First-principles data

Compound  System  Theory  Remark  Result
N-substituted t-phase Hf<sub>0.5</sub>Zr<sub>0.5</sub>O<sub>2</sub> (space group P42/nmc), 6.25% of anion sites N, 3.12% of O sites vacant for charge compensation  zero external stress, random alloy modelled by one Hf<sub>16</sub>Zr<sub>16</sub>O<sub>58</sub>N<sub>4</sub> SQS  r2SCAN+rVV10  the tetragonal cell is distorted, and is tetragonal only on average; the cell is held, and may deform if free  effective polar vibrational mode frequency 233 cm⁻¹
Sc/P co-doped tetragonal HfO<sub>2</sub> (P42/nmc) with 9.38% Sc and 9.38% P on the cation sites  zero external stress, random alloy modelled by one Hf<sub>26</sub>Sc<sub>3</sub>P<sub>3</sub>O<sub>64</sub> SQS  r2SCAN+rVV10  the tetragonal cell is distorted, and is tetragonal only on average; the cell is held, and may deform if free  effective polar vibrational mode frequency 239 cm⁻¹
wz-AlN:Zn,Mo with 12.5% Zn and 4.17% Mo as percentages of all cation sites  zero external stress, random alloy modelled by one Al<sub>40</sub>Zn<sub>6</sub>Mo<sub>2</sub>N<sub>48</sub> SQS  r2SCAN+rVV10  the gap is narrow, which makes responses unsure  effective polar phonon frequency perpendicular to c 614 cm⁻¹; effective polar phonon frequency (∥ c) 545 cm⁻¹
tetragonal (P42/nmc) Hf0.5Zr0.5O2 with Ga on 6.25% of the cation sites and compensating vacancies on 1.56% of the O sites  clamped to the polar phase's (111) plane at -2% biaxial strain, in its own lowest orientation, one quasi-random Hf15Zr15Ga2O63 cell  r2SCAN+rVV10  the tetragonal cell is distorted, and is tetragonal only on average; the cell is held, and may deform if free  effective polar vibrational mode frequency 234 cm⁻¹
tetragonal (P42/nmc) HfO2 with Y on 6.25% of the cation sites and F on 3.12% of the anion sites  stress-free, one quasi-random Hf30Y2O62F2 cell  r2SCAN+rVV10  the tetragonal cell is distorted, and is tetragonal only on average; the cell is held, and may deform if free; the atoms moved further after the cell was relaxed, which leaves some stress  effective polar vibrational mode frequency 216 cm⁻¹
tetragonal (P42/nmc) HfO2 with Si on 3.12% of the cation sites and uncompensated vacancies on 3.12% of the O sites  stress-free, one quasi-random Hf31SiO62 cell  r2SCAN+rVV10  the cell is held, and may deform if free  effective polar vibrational mode frequency 152 cm⁻¹
tetragonal (P42/nmc) ZrO<sub>2</sub>:Bi with Bi at a cation-site fraction of 18.8% and compensating V_O at an O-site fraction of 4.69%  zero external stress, random alloy modelled by one Zr<sub>26</sub>Bi<sub>6</sub>O<sub>61</sub> SQS  r2SCAN+rVV10  the cell is held, and may deform if free  effective polar vibrational mode frequency 222 cm⁻¹
N-substituted t-phase HfO<sub>2</sub> (space group P42/nmc), 9.38% of anion sites N, 4.69% of O sites vacant for charge compensation  Hf<sub>32</sub>O<sub>55</sub>N<sub>6</sub> cell at its equilibrium lattice parameters  r2SCAN+rVV10  the cell is held, and may deform if free  effective polar vibrational mode frequency 200 cm⁻¹
P42/nmc Hf<sub>0.5</sub>Zr<sub>0.5</sub>O<sub>2</sub> containing 3.12 cation% La, 3.12 cation% Y and compensating vacancies on 1.56% of O sites  zero external stress, random alloy modelled by one Hf<sub>15</sub>Zr<sub>15</sub>LaYO<sub>63</sub> SQS  r2SCAN+rVV10  the tetragonal cell is distorted, and is tetragonal only on average; the cell is held, and may deform if free  effective polar vibrational mode frequency 206 cm⁻¹
tetragonal (P42/nmc) Hf<sub>0.5</sub>Zr<sub>0.5</sub>O<sub>2</sub>:Sr with Sr at a cation-site fraction of 9.38% and compensating V_O at an O-site fraction of 4.69%  zero external stress, random alloy modelled by one Zr<sub>15</sub>Hf<sub>14</sub>Sr<sub>3</sub>O<sub>61</sub> SQS  r2SCAN+rVV10  the tetragonal cell is distorted, and is tetragonal only on average; the cell is held, and may deform if free; nearer to cubic than to tetragonal  effective polar vibrational mode frequency 215 cm⁻¹
Ge-substituted Hf<sub>0.5</sub>Zr<sub>0.5</sub>O<sub>2</sub> with the tetragonal P42/nmc structure and an Ge cation fraction of 25%  zero external stress, random alloy modelled by one Hf<sub>12</sub>Zr<sub>12</sub>Ge<sub>8</sub>O<sub>64</sub> SQS  r2SCAN+rVV10  the tetragonal cell is distorted, and is tetragonal only on average; the cell is held, and may deform if free  effective polar vibrational mode frequency 268 cm⁻¹
tetragonal (P42/nmc) ZrO<sub>2</sub>:Ba with Ba at a cation-site fraction of 3.12% and compensating V_O at an O-site fraction of 1.56%  zero external stress, random alloy modelled by one Zr<sub>31</sub>BaO<sub>63</sub> SQS  r2SCAN+rVV10  the cell is held, and may deform if free  effective polar vibrational mode frequency 137 cm⁻¹
Lu/Ta co-doped tetragonal HfO<sub>2</sub> (P42/nmc) with 3.12% Lu and 3.12% Ta on the cation sites  zero external stress, random alloy modelled by one Hf<sub>30</sub>LuTaO<sub>64</sub> SQS  r2SCAN+rVV10  the cell is held, and may deform if free  effective polar vibrational mode frequency 144 cm⁻¹
Al/Ta co-doped tetragonal HfO<sub>2</sub> (P42/nmc) with 3.12% Al and 3.12% Ta on the cation sites  zero external stress, random alloy modelled by one Hf<sub>30</sub>AlTaO<sub>64</sub> SQS  r2SCAN+rVV10  the tetragonal cell is distorted, and is tetragonal only on average; the cell is held, and may deform if free  effective polar vibrational mode frequency 195 cm⁻¹
tetragonal (P42/nmc) HfO2 with Mg on 3.12% of the cation sites and compensating vacancies on 1.56% of the O sites  stress-free, one quasi-random Hf31MgO63 cell  r2SCAN+rVV10  the tetragonal cell is distorted, and is tetragonal only on average; the cell is held, and may deform if free  effective polar vibrational mode frequency 155 cm⁻¹
P42/nmc HfO<sub>2</sub> containing 12.5 cation% Y, 6.25 cation% Si and compensating vacancies on 3.12% of O sites  zero external stress, random alloy modelled by one Hf<sub>26</sub>Y<sub>4</sub>Si<sub>2</sub>O<sub>62</sub> SQS  r2SCAN+rVV10  the tetragonal cell is distorted, and is tetragonal only on average; the cell is held, and may deform if free  effective polar vibrational mode frequency 227 cm⁻¹
tetragonal (P42/nmc) ZrO2 with Te on 12.5% of the cation sites  stress-free, one quasi-random Zr28Te4O64 cell  r2SCAN+rVV10  the tetragonal cell is distorted, and is tetragonal only on average; the cell is held, and may deform if free  effective polar vibrational mode frequency 186 cm⁻¹
P42/nmc ZrO<sub>2</sub> containing 12.5 cation% Gd, 6.25 cation% Ti and compensating vacancies on 3.12% of O sites  zero external stress, random alloy modelled by one Zr<sub>26</sub>Gd<sub>4</sub>Ti<sub>2</sub>O<sub>62</sub> SQS  r2SCAN+rVV10  the tetragonal cell is distorted, and is tetragonal only on average; the cell is held, and may deform if free  effective polar vibrational mode frequency 248 cm⁻¹
wz-GaN:Mg,Mo with 25% Mg and 8.33% Mo as percentages of all cation sites  zero external stress, random alloy modelled by one Ga<sub>32</sub>Mg<sub>12</sub>Mo<sub>4</sub>N<sub>48</sub> SQS  r2SCAN+rVV10  the gap is narrow, which makes responses unsure  effective polar phonon frequency perpendicular to c 481 cm⁻¹; effective polar phonon frequency (∥ c) 466 cm⁻¹
P42/nmc HfO<sub>2</sub> containing 6.25 cation% La, 3.12 cation% Si and compensating vacancies on 1.56% of O sites  zero external stress, random alloy modelled by one Hf<sub>29</sub>La<sub>2</sub>SiO<sub>63</sub> SQS  r2SCAN+rVV10  the tetragonal cell is distorted, and is tetragonal only on average; the cell is held, and may deform if free  effective polar vibrational mode frequency 137 cm⁻¹
wurtzite AlN with Zn on 25% of the cation sites and W on 8.33% of the cation sites  stress-free, one quasi-random Al32Zn12W4N48 cell  r2SCAN+rVV10  the gap is narrow, which makes responses unsure  effective polar phonon frequency perpendicular to c 561 cm⁻¹; effective polar phonon frequency (∥ c) 536 cm⁻¹
wurtzite ZnO with Y on 8.33% of the cation sites and compensating vacancies on 4.17% of the cation sites  stress-free, one quasi-random Zn42Y4O48 cell  r2SCAN+rVV10  the cell is held, and may deform if free  effective polar phonon frequency perpendicular to c 290 cm⁻¹; effective polar phonon frequency (∥ c) 310 cm⁻¹
Al:Hf<sub>0.5</sub>Zr<sub>0.5</sub>O<sub>2</sub>, tetragonal P42/nmc, 6.25% cation-site substitution with 1.56% compensating and 3.12% additional uncompensated O-site vacancies  zero external stress, random alloy modelled by one Hf<sub>15</sub>Zr<sub>15</sub>Al<sub>2</sub>O<sub>61</sub> SQS  r2SCAN+rVV10  the cell is held, and may deform if free  effective polar vibrational mode frequency 169 cm⁻¹
P42/nmc HfO<sub>2</sub> containing 12.5 cation% La, 6.25 cation% Ce and compensating vacancies on 3.12% of O sites  zero external stress, random alloy modelled by one Hf<sub>26</sub>La<sub>4</sub>Ce<sub>2</sub>O<sub>62</sub> SQS  r2SCAN+rVV10  the tetragonal cell is distorted, and is tetragonal only on average; the cell is held, and may deform if free  effective polar vibrational mode frequency 216 cm⁻¹